Computed values

the aqueous cleavage of the Ti-O bond of Ti(OH)3-OSi(OH)3 (a cluster model of a silicate of Ti) by acid hydrolysis with H3O⁺, 3 further explicit waters, etchant at 1 mol/L, hydrolysis; PBE0-D3(BJ)/SMD//B3LYP-D4 (remark: this method missed its lab check; the change with temperature is unreliable; the metal has fewer neighbors than in many solids, so may react far more easily than its film; the metal may hold too few waters; ωB97M-V's barriers on metals are below measured ones; forms with a further bridge, which can be much lower, were left out); log10 of the per-bond transition state theory rate in s⁻¹ at 80 °C in 1 M etchant: 5.2; log10 of the per-bond transition state theory rate in s⁻¹ at 160 °C in 1 M etchant: 4.5
oxidative attack of H2SO5 on the Si–Si bond of Si(SiH3)(OH)2–SiH3 (a cluster representing silicon) in water, one-step oxidation mechanism, with 3 additional explicit waters, etchant as a preformed complex at 1 M; LC-ωPBE-D3(BJ)/SMD//B3LYP-D4 (remark: this method missed its lab check; the change with temperature is unreliable; B3LYP-D4 and ωB97M-V disagree, so the saddle may be misplaced); common logarithm of the transition-state theory (TST) rate per bond per second with 1 molar pre-associated etchant at 80 °C: -10.3; common logarithm of the transition-state theory (TST) rate per bond per second with 1 molar pre-associated etchant at 130 °C: -8.6
wet-etch step in which HCl in water breaks the Si-Ge bond of the SiGe cluster model Si(GeH3)(OH)2-GeH3, direct mechanism with no adduct intermediate, 3 additional explicit waters, preformed etchant complex at 1 mol/L; LC-ωPBE-D3(BJ)/SMD//B3LYP-D4 (remark: this method missed its lab check; the change with temperature is unreliable; ωB97M-V's barriers for Ge and SiGe are far above those from measured etch rates); common logarithm of the transition-state theory (TST) rate per bond per second with 1 molar pre-associated etchant at 80 °C: -4.9
neutral Sc–O bond hydrolysis in Sc(OH)F(H2O)–OSc(OH)2(H2O) (Sc2O3 cluster model) in water, neat H₂O, hydrolytic route, 3 added explicit H₂O; LC-ωPBE-D3(BJ)/SMD//B3LYP-D4 (remark: this method missed its lab check; the change with temperature is unreliable; the metal has fewer neighbors than in many solids, so may react far more easily than its film; the metal may hold too few waters; ωB97M-V's barriers on metals are below measured ones; forms with a further bridge, which can be much lower, were left out); decadic logarithm of the Eyring–Polanyi rate per bond in s⁻¹ at 80 °C in neat water: 6.5; decadic logarithm of the Eyring–Polanyi rate per bond in s⁻¹ at 160 °C in neat water: 7.6
Si-O bond breaking (Hf silicate cluster: Si(OH)3-OHf(OH)3, etchant: H3PO4, solvent: water), with 3 extra explicit water molecules and 1 M etchant, via an associative route; LC-ωPBE-D3(BJ)/SMD//B3LYP-D4 (remark: this method missed its lab check; the change with temperature is unreliable; the metal has fewer neighbors than in many solids, so may react far more easily than its film; the metal may hold too few waters; forms with a further bridge, which can be much lower, were left out); log10 of the per-bond transition state theory rate in s⁻¹ at 80 °C in 1 M etchant: 3.6; log10 of the per-bond transition state theory rate in s⁻¹ at 160 °C in 1 M etchant: 5.5
aqueous cleavage of the Hf-O bond of Hf(OH)3-OZr(OH)3 (a cluster model of doped or mixed HfO2) by H3PO4, 3 additional explicit waters, etchant concentration 1 mol/L, via initial coordination of the entering group to the metal; LC-ωPBE-D3(BJ)/SMD//B3LYP-D4 (remark: this method missed its lab check; the change with temperature is unreliable; rough, as its top isn't a saddle; B3LYP-D4 and ωB97M-V disagree, so the saddle may be misplaced; the metal has fewer neighbors than in many solids, so may react far more easily than its film; the metal may hold too few waters; ωB97M-V's barriers on metals are below measured ones; forms with a further bridge, which can be much lower, were left out); log10 of the per-bond transition state theory rate in s⁻¹ at 80 °C in 1 M etchant: -0.2; log10 of the per-bond transition state theory rate in s⁻¹ at 160 °C in 1 M etchant: 1.8
cleavage of the Si-N bond in Si(OH)3-NHSi(OH)3 (a Si3N4 model cluster) by aqueous F⁻, with 3 extra explicit water molecules and 1 M etchant, via an associative route; PBE0-D3(BJ)/SMD//B3LYP-D4 (remark: this method missed its lab check; the change with temperature is unreliable; ωB97M-V's Si-N barriers are far below those from measured etch rates); log10 of the per-bond transition state theory rate in s⁻¹ at 80 °C in 1 M etchant: 4.1
wet-etch step in which HCl in water breaks the Si-O bond of the SiO2 cluster model Si(OH)3-OSi(OH)3, microsolvated by 3 additional H2O, c(preassociated etchant) = 1 mol/L, associative path; ωB97M-V/C-PCM//B3LYP-D4 (remark: this method missed its lab check; the change with temperature is unreliable); common logarithm of the transition-state theory (TST) rate per bond per second with 1 molar pre-associated etchant at 80 °C: 0.2